Task: estimate the DFT-LDA result for the (001) face of PtRu$_2$ (Immm, No. 71) (8.3 Å slab) (remark: doubtful: it includes the strain energy of another functional's geometry).
Answer: E$_{surf}$ 3.84 J/m2

Task: estimate the DFT (PBEsol) result for an aluminum atom occupying a germanium lattice site in cristobalite-like germanium diselenide (I$\bar{4}$2d, No. 122) (doped with 25% aluminum).
Answer: lattice parameter along the a axis 5.560 angstrom, unit-cell parameter c 9.852 angstrom, mean dopant–neighbour distance over the 4 closest atoms 2.403 angstrom and ΔV/V (per-atom volumes) -4.842 %

Task: estimate the rVV10 result for palladium diselenide (Pa$\bar{3}$, No. 205).
Answer: average DOS within approximately ±0.4 eV of the Fermi level 0.580 states/eV per atom

Q: What does LAK give for a 2D form of InSbSe$_3$ (remark: doubtful)?
A: The E$_{vac}$ − E$_{VBM}$ is 6.13 eV.

Q: What does DFT (PBE) give for the (100) face of Hg$_2$MgSeTe$_2$ (I$\bar{4}$m2, No. 119) (4.6 Å slab)?
A: The electron affinity is 4.15 eV.

Task: estimate the DFT (PBE) result for the (11-20) surface of Ti4SiPd (P-6m2) (6.7 Å film).
Answer: work function 4.12 eV

Q: What does DFT (PBEsol) give for the (100) face of Li$_4$Mg (C2/m, No. 12) (13.7 Å slab)?
A: The E$_{surf}$ is 0.59 J/m2.

Task: estimate the DFT (r2SCAN) result for a neutral Al vacancy in Ga2AlAs2Sb (Imm2) (30-atom cell, from the pure elements).
Answer: formation energy E$_f$ 2.76 eV